According to PBE, VNi3 (I4/mmm) (on the lattice of VPd3) has a magnetic moment of 0.0 μB per atom. According to TPSS, tetragonal SrFe₂HfO₆ (P4/mmm, No. 123) has a magnetic moment of 0.2 μB per atom. At the revPBE level, trigonal FePtPd (P3m1, No. 156) (remark: not the ground state) shows a magnetic moment of 1.2 μB per atom. According to PBEsol, tetragonal CoCu₂ (I4/mmm, No. 139) (shear strain of +1.2% between the [001] and [100] directions) has a magnetic moment of 0.5 μB per atom. Experimentally, CrTe (P63/mmc) has a saturation moment per atom of 1.23 μB (B8_1 (NiAs type), given as 2S). According to HSE06, NiAs-type CrTe (P6₃/mmc, No. 194) (remark: not the ground state) has a magnetic moment of 0.0 μB per atom. At the PBE level, hexagonal CrTi₆C₄Al (P6̄m2, No. 187) shows a magnetic moment of 0.2 μB per atom. According to LDA (VWN), 1T-MnTe2 (P-3m1) has a magnetic moment of 0.9 μB per atom. At the SCAN level, WMn (Cmm2) shows a magnetic moment of 0.8 μB per atom. According to PBEsol, monoclinic Na₂CuF₄ (P2₁/c, No. 14) (ε_biax = +1.5% in the (100) plane, all other strains zero) has a magnetic moment of 0.1 μB per atom. According to PBEsol, trigonal Co₂Cu (P3̄m1, No. 164) (+3% biaxial strain parallel to (0001)) has a magnetic moment of 1.1 μB per atom. At the PBEsol level, monoclinic HfTi₂VO₈ (Pm, No. 6) (uniaxial strain ∥ [100]: +1.6%) shows a magnetic moment of 0.1 μB per atom. According to HSE06, an ultrathin sheet of CoNiBr₄ (biaxial in-plane strain ε = +2.25%) has a magnetic moment of 0.8 μB per atom.